Calculated properties

Formula & Space group & Case & Theory & Remark & Result \\
\hline
NdIrP & I41md & - & r²SCAN & 4f levels left out & calculated band gap 0.00 eV \\
Th3Se2S4 & P3m1 & - & r2SCAN+rVV10 & - & net moment 0.00 μB/atom \\
cubic TcAg$_{2}$Cl$_{6}$ & Fm$\bar{3}$m & - & r2SCAN+rVV10 & - & density 4.31 g/cm³; energy above competing phases 166 meV/atom; cohesive energy 3.06 eV/atom \\
K2AgCuO4 & Cmmm & - & r2SCAN+rVV10 & - & energy of formation -0.99 eV/atom \\
orthorhombic Au$_{2}$EuNa & Amm2 & - & r²SCAN & - & largest atomic moment 6.84 μB; magnetisation 0.82 T; size of the spin polarisation at Fermi level 37 %; lead of parallel spins over the best other order 10 meV per magnetic atom \\
orthorhombic Nb$_{2}$KRbO$_{6}$ & Imm2 & spin-unpolarized & r2SCANh & - & calculated band gap 3.47 eV \\
orthorhombic Ni$_{2}$Mg$_{3}$Sb & Fmm2 & - & GGA-PBE & - & density 4.94 g/cm³; energy above competing phases 55 meV/atom; cohesive energy 3.02 eV/atom; states at Fermi level 0.55 per eV per atom \\
BaRh3Pb2 & Pmmn & - & r²SCAN & - & energy of formation -0.32 eV/atom \\
GaIr3Se5 & P21 & no spin & r2SCAN+rVV10 & - & density 10.32 g/cm³; cohesive energy 4.76 eV/atom; states at Fermi level 0.15 per eV per atom \\
rhombohedral SnNi$_{3}$SbS$_{2}$ & R$\bar{3}$m & - & r²SCAN & - & volume 16.4 Å³/atom \\
tetragonal TaCsOF$_{4}$ & P4/m & - & r2SCAN+rVV10 & - & energy of formation -3.44 eV/atom \\
tetragonal AuLuRb$_{2}$Br$_{6}$ & I4/mmm & - & HSE & - & calculated least direct gap 3.36 eV \\
orthorhombic Al$_{3}$LiP$_{2}$S$_{2}$ & Pmc2$_{1}$ & - & r²SCAN & - & calculated least direct gap's slope with the logarithm of the volume 0.12 eV \\
tetragonal NiEu$_{2}$O$_{4}$ & I4/mmm & - & r2SCAN+rVV10 & the magnetic order is undecided & net moment 2.00 μB/atom \\
K2AgAs & Cmcm & - & GGA-PBE & - & net moment 0.00 μB/atom \\
orthorhombic ordered Cs$_{0.5}$Na$_{2.5}$P & Immm & - & LAK & - & energy of formation -0.42 eV/atom \\
Na2ScF5 & Cmcm & - & r²SCAN & - & volume 15.6 Å³/atom \\
orthorhombic InCs$_{2}$Br$_{5}$ & Cmcm & - & r2SCAN+rVV10 & - & volume 39.4 Å³/atom \\
tetragonal GaMnGe & P4/nmm & - & GGA-PBE & - & energy of formation -0.09 eV/atom \\
monoclinic RuLi$_{2}$O$_{4}$ & Pc & - & r²SCAN & - & volume 13.2 Å³/atom \\
triclinic MoVRbCl$_{6}$ & P1 & - & r2SCAN+U+rVV10 & - & largest atomic moment 2.41 μB; magnetisation 0.00 T; lead of parallel spins over the best other order -161 meV per magnetic atom \\
Fe3TiO5 & P1 & - & r2SCAN+U & - & density 5.12 g/cm³; energy above competing phases 108 meV/atom \\
La2IrAu & P21/m & interstitial H & r²SCAN & - & binding energy of one added H atom 0.34 eV; volume that one added H atom takes up 4.9 Å³; change of the cell's net moment with one H atom added 0.00 μB \\
rhombohedral Cr$_{3}$Fe$_{3}$O$_{8}$ & R$\bar{3}$m & - & r2SCAN+U & - & density 5.06 g/cm³; energy above competing phases 23 meV/atom \\